DFT results

crystal  space group  case  theory  remark  result
Pb₄ZnCuO₆  No. 12  in the unit cell of Ba₄ZnCuO₆  GGA-PBEsol  -  density of states N(E) averaged over approximately E_F ± 0.4 eV 0.163 states/eV per atom; spin polarization around the Fermi energy 11.74 %; highest spin magnetic moment among all atomic sites 0.453 μ_B
CrMo₂Fe₆Si₃  No. 71  -  LDA  -  density of states N(E) averaged over approximately E_F ± 0.4 eV 1.024 states/eV per atom; spin polarization around the Fermi energy 57.13 %; highest spin magnetic moment among all atomic sites 1.432 μ_B
Nb₈TeSe₃  No. 107  -  r2SCAN+D3(BJ)  -  density of states N(E) averaged over approximately E_F ± 0.4 eV 0.556 states/eV per atom; maximum zone-centre phonon frequency ω_max of the modelled cell 262.1 cm-1; formation energy referenced to the P4/nmm phases of Nb₂Se and Nb₂Te 2.715 meV atom⁻¹
LaZnAl  No. 44  -  HSE06  -  density of states N(E) averaged over approximately E_F ± 0.4 eV 0.438 states/eV per atom
Ruddlesden-Popper Sr₃Fe₂O₆  No. 139  shear strain of +4.5% between the [001] and [110] directions  optB86b-vdW  not the ground state  density of states N(E) averaged over approximately E_F ± 0.4 eV 0.446 states/eV per atom; spin polarization around the Fermi energy -68.18 %; highest spin magnetic moment among all atomic sites 3.392 μ_B
tantalum diarsenide  No. 180  -  GGA-PBEsol  -  density of states N(E) averaged over approximately E_F ± 0.4 eV 0.520 states/eV per atom; maximum zone-centre phonon frequency ω_max of the modelled cell 213.7 cm-1
Mg₃Pd₆Ag₂Au  No. 12  -  AM05  -  density of states N(E) averaged over approximately E_F ± 0.4 eV 0.405 states/eV per atom
Pt₂CoNiCu₂Al₄  No. 8  -  HSE06  -  density of states N(E) averaged over approximately E_F ± 0.4 eV 0.399 states/eV per atom; formation energy referenced to the P3m1 phases of PtNiCuAl₂ and PtCoCuAl₂ -0.924 meV atom⁻¹
FrLiCuPo₂  No. 119  -  HISS  -  density of states N(E) averaged over approximately E_F ± 0.4 eV 0.338 states/eV per atom
Ga₃AlSb₃N  No. 25  -  GGA-PBEsol  -  density of states N(E) averaged over approximately E_F ± 0.4 eV 0.164 states/eV per atom
Ta2WZrSe8  P3m1  -  LDA  -  density of states N(E) averaged over approximately E_F ± 0.4 eV 0.468 states/eV per atom
CaF2-type platinum dialuminide  -  -  r2SCAN+rVV10  doubtful  density of states N(E) averaged over approximately E_F ± 0.4 eV 0.326 states/eV per atom
Co₆Zn₃Si₂Ge  No. 65  ε_biax = -2% in the (001) plane  GGA-PBEsol  -  density of states N(E) averaged over approximately E_F ± 0.4 eV 0.526 states/eV per atom; energy relative to the unstrained structure 3.887 meV atom⁻¹; mean in-plane stress σ_∥ (positive = tensile) -3.195 GPa
SrZn2GeSi  Fmm2  -  HSE06  -  density of states N(E) averaged over approximately E_F ± 0.4 eV 0.156 states/eV per atom
Ba₂FeAg  No. 160  in the unit cell of Ba₂FeLi  r²SCAN  -  density of states N(E) averaged over approximately E_F ± 0.4 eV 0.915 states/eV per atom; highest spin magnetic moment among all atomic sites 3.228 μ_B
IrSi  Pnma  on the lattice of NiSi  GGA-PBEsol  -  density of states N(E) averaged over approximately E_F ± 0.4 eV 0.459 states/eV per atom
VTa₄MoC₆  No. 164  -  r2SCAN+D3(BJ)-ATM  -  density of states N(E) averaged over approximately E_F ± 0.4 eV 0.413 states/eV per atom
NbWAl  No. 74  -  SCAN  -  density of states N(E) averaged over approximately E_F ± 0.4 eV 0.625 states/eV per atom
Pt₄SSe₇  No. 156  -  r²SCAN  -  density of states N(E) averaged over approximately E_F ± 0.4 eV 0.185 states/eV per atom
Cu2Au2Ag  C2/c  -  r2SCAN+rVV10+SOC  -  density of states N(E) averaged over approximately E_F ± 0.4 eV 0.265 states/eV per atom; formation energy referenced to the Immm phases of Au₄Ag and Cu₄Ag -29.82 meV atom⁻¹
Pt₃Au₆ZnHg₂  No. 35  ε_biax = +1% in the (100) plane  r2SCAN+SOC  -  density of states N(E) averaged over approximately E_F ± 0.4 eV 0.323 states/eV per atom
titanium aluminide  No. 63  -  SCAN  -  density of states N(E) averaged over approximately E_F ± 0.4 eV 0.782 states/eV per atom
Fe₆InPb₅  No. 44  -  r²SCAN  -  density of states N(E) averaged over approximately E_F ± 0.4 eV 0.540 states/eV per atom; spin polarization around the Fermi energy -24.82 %; maximum zone-centre phonon frequency ω_max of the modelled cell 232.2 cm-1; highest spin magnetic moment among all atomic sites 2.843 μ_B; formation energy referenced to the P6/mmm phases of FeIn and FePb -8.945 meV atom⁻¹
BaCaIn₂N₂  No. 74  in the unit cell of BaSrIn₂N₂  r²SCAN  -  density of states N(E) averaged over approximately E_F ± 0.4 eV 0.182 states/eV per atom